Q: What does harmonic transition-state theory on RPBE//rev-vdW-DF2 give for the reaction H2O2* → OOH* + H* on Mo(110) precovered with 8.9 Cl per nm² (1.12 nm² cell) (remark: only an estimate, as no saddle converged; may be too fast, as any rise to the separated fragments isn't counted; a reactant or product has no intact minimum)?
A: The decadic logarithm of the reactive sticking coefficient at 300 °C in the absence of blocking by the layer is -17.2.

Q: What does CCSD(T)//ωB97X-D3(BJ) give for the gas-phase dissociative electron attachment e⁻ + YH(OEt)2 → YH(OEt)⁻ + OEt (remark: not checked against measurements; a structure keeps a stray imaginary mode)?
A: The 0 K thermochemical threshold energy is 4.04 eV.

Task: estimate the r2SCAN+rVV10 result for a neutral N atom on Si's site in clean Si(001)-2x1, Ge top layer (2.36 nm² supercell).
Answer: mean host–N bond length for substitutional N in the ninth atomic layer 1.84 Å

Task: estimate the PBEsol ΔSCF on r2SCAN+rVV10 geometries result for a Zn atom (bonded to 2 C, and to F and 2 Al of the surface) of intact adsorbed ZnEt2 on AlN(0001), with three F for every four top Al atoms (coverage 1.00 per nm²) (remark: not checked against measurements; the slab has an unscreened polarization field; at best metastable, as a reacted form is lower; a bond of the surface opens).
Answer: core-level Zn 2p3/2 binding-energy shift relative to Zn bonded to 2 C in gaseous ZnEt2 0.91 eV

Q: What does HSE06 give for the Al_Hf defect in an a-HfO2/a-SiO2 stack between TiN(001) electrodes with 1.7 surplus O/nm² (5.8 Å from the electrode's outer plane at interface 1 (with the amorphous HfO2), in the amorphous HfO2, at a site bonded to 7 O, 8.6×10¹³ per cm²) (remark: one site in one model)?
A: The electrons donated by the defect to the electrode (Bader) is -0.51, the nearest-neighbour distance of the Al atom (Al–O) is 1.750 Å and the Q_Bader(Al) is 2.57 e.

Q: What does r2SCAN give for interstitial Cu in Ta4N3 [I4/mmm] (vacancy-ordered rock-salt structure)?
A: The Bader charge on Cu is -1.25 e, the local magnetic moment on Cu is 0 Bohr magnetons, the relaxation volume is 11.3 Å^3 and the minimum Cu-Ta distance is 2.30 Å.

Task: estimate the r2SCAN with HSE06 band edges result for Ti on Al's site in Al8SbAs7 [F-43m] (an ordered alloy, on the 16e site with 4 As neighbours at a mean 2.48 Å) (remark: less sure for a partly filled d or f shell; this method missed its lab check).
Answer: (0/+) charge transition level above the VBM 0.69 eV, (0/+) charge transition level below the CBM 0.96 eV, (−/0) charge transition level above the VBM 1.47 eV and (−/0) charge transition level below the CBM 0.19 eV

Q: What does r2SCAN on r2SCAN+rVV10 geometries give for a surface N atom (bonded to 2 H and Si, and to Hf of the adsorbate; donating an H bond to N; level with the adsorbate-free surface's top heavy atom; one of 2 alike) beside the adsorbed product of the step Hf-N-H* + TiCl4 → Hf-N-TiCl3* + HCl (earlier: HfCl4 binds at N-H and loses Cl as HCl, then NH3 replaces the grafted group's Cl with NH2, releasing HCl (three times)) on β-Si3N4 (0001) facet functionalized with NH2 at 6.0/nm² and NH at 6.0/nm² (coverage 0.67 × 10¹⁴ cm⁻²) (remark: the product may have lower forms)?
A: The ground-state q_Bader(N) is -1.65 e, the Bader charge on core-ionised N, counting the hole's positive charge is -1.45 e and the initial-state ΔBE(N 1s) range across like atoms (max − min) is 0.29 eV.

Q: What does HSE06 (relaxed in HSE06) give for an interstitial N2 molecule in amorphous In-Ga-Zn oxide (In:Ga:Zn = 3:1:1) (mean over sites beside voids) (remark: a learned potential made the glass; not checked against measurements; a lower hop is often missed; one hop doesn't show how mobile it is)?
A: The lowest activation barrier ΔE‡ for single-step N2 migration (charge 0) is 2.26 eV.

Q: What does r2SCAN on HSE06 geometries give for a defect pair of N replacing O and an interstitial H atom in θ-aluminum(III) oxide [C2/m, No. 12] (charge -1, spin 1/2, on the O site with 3 Al at a mean 1.83 Å, about Cs symmetry, nucleus: Al with 4 O at 1.78 to 1.84 Å, 2.18 Å from the atom with the most spin, mean of 2 alike) (remark: this charge is never the stable one)?
A: The ²⁷Al quadrupolar coupling constant is 3.44 MHz and the Voronoi spin population of the atom is 0.132 electrons.

Task: estimate the r2SCAN+rVV10 result for polar orthorhombic (Pca21) HfO2 with Mg on 3.12% of the cation sites and Nb on 6.25% of the cation sites (stress-free, one quasi-random Hf29Nb2MgO64 cell).
Answer: mean Bader net atomic charge on niobium 2.88 e, mean Bader net atomic charge on hafnium 2.73 e, mean Bader net atomic charge on magnesium 1.78 e and mean Bader net atomic charge on oxygen -1.35 e

Task: estimate the transition-state theory with Eckart tunneling on ωB97M-V//ωB97X-D3(BJ) result for the gas-phase addition reaction of OsO4 with H2S giving OsO3(OH)(SH) (remark: not checked against measurements; may be far slower at low pressure).
Answer: log₁₀[k∞(100 °C)/(cm³ molec⁻¹ s⁻¹)] -29.8, log₁₀[k∞(200 °C)/(cm³ molec⁻¹ s⁻¹)] -26.4, log₁₀[k∞(300 °C)/(cm³ molec⁻¹ s⁻¹)] -24.0 and log₁₀[k∞(400 °C)/(cm³ molec⁻¹ s⁻¹)] -22.3

Q: What does HISS give for Pb replacing Zn in zinc-blende ZnSe [F-43m, No. 216] (total spin moment of 1 μB in the +1 charge state and 0 μB in the 0 charge state) (remark: such barriers missed their lab check, and real ones can be far lower)?
A: The Eb,n (classical, CC diagram, q = +1 before capture) is 1.10 eV, the activation barrier for capture of an electron at charge +1, Marcus model is 1.38 eV, the classical hole capture barrier at charge 0 from the configuration coordinate diagram is 0.61 eV and the non-radiative hole-capture barrier by Marcus theory, starting from charge state 0 is 0.41 eV.

Task: estimate the r2SCAN ΔSCF on r2SCAN+rVV10 geometries result for a Zr atom (bonded to 4 Cl, and to 2 N of the surface) of intact adsorbed ZrCl4 on clean GaN(10-10) slab (coverage 1.01 × 10¹⁴ cm⁻²) (remark: not checked against measurements; less sure for a transition metal in a compound).
Answer: Zr 3d5/2 BE shift, initial-state part (reference: Zr bonded to 4 Cl in gas-phase ZrCl4) -0.16 eV

Task: estimate the rev-vdW-DF2 result for the reaction Ti(N(CH3)2)2Cl2* → Ti(CH3NCH2)(N(CH3)2)Cl2* + H* on Al-terminated Al3Ti(110) precovered with 2.9 N(CH3)2 per nm² (supercell area of 1.4 nm²) (remark: this method missed its lab check on clean surfaces' barriers; the program warned about an electronic state; the layer rearranges into a higher form than its reference, and a lower one may exist).
Answer: transition-state energy relative to the gas-phase reactant 0.72 eV and ETS(covered) − ETS(clean), both relative to the gas phase 1.29 eV

Q: What does DD-RSH-CAM give for Ag on Mg's site in MgZn3Se4 [P-43m] (an ordered alloy) (remark: this method missed its lab check)?
A: The highest thermodynamically stable charge state is 1 e and the lowest charge state that is stable is -1 e.